Calculated properties

Calculations on a neutral Hf-on-Ti antisite (site 2 of 2) in HfTi4MoN6 (C2/m) (36-atom cell, from the pure elements) with HSE (remark: doubtful: it includes the strain energy of another functional's geometry) yield a defect formation energy of 0.06 eV. Calculations on a neutral Pd-on-Ag antisite defect in AgBPdPt (R3m) (28-atom cell, from the pure elements) with PET-MAD-S 1.6 (machine-learned potential) yield a defect formation energy of 0.09 eV. With r²SCAN, we obtain for a neutral Pt vacancy (site 2 of 3) in Pt5Zn4Zr (P4/mmm) (40-atom cell, from the pure elements) a defect formation energy of 2.31 eV. Calculations on a neutral Sc-on-Zn antisite in Sc3CuZn3Si2 (P31m) (27-atom cell, from the pure elements) with MACE-MPA-0 (machine-learned potential) yield a defect formation energy of 0.54 eV. With MACE-MPA-0 (machine-learned potential), we obtain for a neutral Mo vacancy in TiMoN2 (P63/mmc) (32-atom cell, from the pure elements) a defect formation energy of 1.65 eV. Calculations on a neutral Ga interstitial in Ga8AsSb7 (Amm2) (32-atom cell, from the pure elements) with LDA (remark: doubtful: it includes the strain energy of another functional's geometry) yield a defect formation energy of 1.36 eV. With r²SCAN, we obtain for a neutral Hg vacancy in HgLaPd (P31m) (27-atom cell, from the pure elements) a defect formation energy of 1.66 eV. Calculations on a neutral Y-on-Li antisite defect in LiS2Y (I41/amd) (32-atom cell, from the pure elements) with MS-B86bl (remark: doubtful: it includes the strain energy of another functional's geometry) yield a defect formation energy of -0.40 eV. Calculations on a neutral native Al interstitial in AgAlY (P31m) (54-atom cell, from the pure elements) with PET-OMat-S (machine-learned potential) yield a defect formation energy of 1.71 eV. Calculations on a neutral Fr-on-Rb antisite in FrRb2Br3 (P-3m1) (24-atom cell, from the pure elements) with LDA yield a defect formation energy of 0.22 eV. With optPBE-vdW, we obtain for a neutral Cd-on-Zn antisite (site 5 of 5) in MgCd2Zn5O8 (Pm) (32-atom cell, from the pure elements) (remark: doubtful: it includes the strain energy of another functional's geometry) a defect formation energy of 1.35 eV. With PET-OMat-S (machine-learned potential), we obtain for a neutral Fe-on-Pt antisite defect in FeNi4Pd2Pt (Pmmm) (32-atom cell, from the pure elements) a defect formation energy of -0.02 eV. Calculations on a neutral Al vacancy (site 3 of 4) in ordered Sc0.5Al0.5N (Pm) (32-atom cell, from the pure elements) with r2SCAN+rVV10 (remark: doubtful: it includes the strain energy of another functional's geometry) yield a defect formation energy of 8.84 eV. With GGA-PBEsol, we obtain for a neutral Th-on-K antisite defect (4-fold site) in K4O4Th (C2/m) (27-atom cell, from the pure elements) (remark: doubtful: the cell isn't fully relaxed) a defect formation energy of -2.72 eV. Calculations on a neutral Au vacancy in ZrAuInSn (Pmmm) (32-atom cell, from the pure elements) with r2SCAN+SOC (remark: doubtful: it includes the strain energy of another functional's geometry) yield a defect formation energy of 0.85 eV. Calculations on a neutral Sb vacancy in CaSb (P63/mmc) (32-atom cell, Sb-rich) with LDA (remark: doubtful: it includes the strain energy of another functional's geometry) yield a defect formation energy of 0.90 eV. With HSE, we obtain for a neutral As vacancy in As3Sc8SiTe4 (R-3m) (32-atom cell, from the pure elements) (remark: doubtful: it includes the strain energy of another functional's geometry) a defect formation energy of 4.33 eV. With r2SCAN+rVV10+SOC, we obtain for a neutral Al vacancy in Al12Ru (Im-3) (26-atom cell, Al-rich) (remark: doubtful: it includes the strain energy of another functional's geometry) a defect formation energy of 1.05 eV. With SevenNet-l3i5 (machine-learned potential), we obtain for a neutral Ru-on-Pt antisite defect in Pt2Ru (I4/mmm) (27-atom cell, Ru-rich) a defect formation energy of 0.10 eV. Calculations on a neutral Zn vacancy (site 2 of 3) in HgTe6Zn5 (P-4m2) (24-atom cell, from the pure elements) with GGA-PBEsol yield a defect formation energy of 2.31 eV. Calculations on a neutral La-on-In antisite defect (11-fold site) in In5LaRu (P4/mmm) (28-atom cell, from the pure elements) with r²SCAN yield a defect formation energy of -0.01 eV. With PET-OMat-S (machine-learned potential), we obtain for a neutral Ge-on-Co antisite in CoNiZnGe (F-43m) (32-atom cell, from the pure elements) a defect formation energy of 1.83 eV. Calculations on a neutral Ta-on-Nb antisite defect (site 3 of 3) in ordered HfTa0.25Nb0.75N2 (Pm) (32-atom cell, from the pure elements) with GGA-PBEsol yield a defect formation energy of 0.11 eV. Calculations on a neutral Te vacancy (site 5 of 7) in HgTe7Zn6 (P1) (28-atom cell, from the pure elements) with PET-MAD-S 1.6+D3(BJ) (machine-learned potential) yield a defect formation energy of 3.59 eV. With r²SCAN, we obtain for a neutral Se vacancy in InS2Se2Ta2 (Cm) (35-atom cell, from the pure elements) a defect formation energy of 3.40 eV. Calculations on a neutral La-on-Pd antisite defect in Al4Cu3La2Pd (P-4m2) (40-atom cell, from the pure elements) with PET-OMat-S (machine-learned potential) yield a defect formation energy of 2.51 eV. Calculations on a neutral S vacancy (site 3 of 3) in Sc8P3S4 (C2/m) (30-atom cell, from the pure elements) with HSE (remark: doubtful: it includes the strain energy of another functional's geometry) yield a defect formation energy of 4.47 eV. With r²SCAN, we obtain for a neutral Te vacancy (site 4 of 6) in Cd4HgTe6Zn (Cm) (36-atom cell, from the pure elements) a defect formation energy of 1.98 eV. With MS-B86bl, we obtain for a neutral Mg vacancy in Mg6Y2Zr (P6/mmm) (27-atom cell, from the pure elements) (remark: doubtful: it includes the strain energy of another functional's geometry) a defect formation energy of 1.29 eV. With r2SCAN+D3(BJ), we obtain for a neutral Ga vacancy in Ga3In4Sb7 (R3) (28-atom cell, from the pure elements) a defect formation energy of 2.57 eV. Calculations on a neutral Rh vacancy in AuRh2Y5 (Fmmm) (32-atom cell, from the pure elements) with MACE-MPA-0 (machine-learned potential) yield a defect formation energy of 2.39 eV. With GGA-PBEsol, we obtain for a neutral Se vacancy (next to 1 Al, 1 In and 1 Zn) in AlInSe6Zn3 (R3) (33-atom cell, from the pure elements) a defect formation energy of 2.32 eV.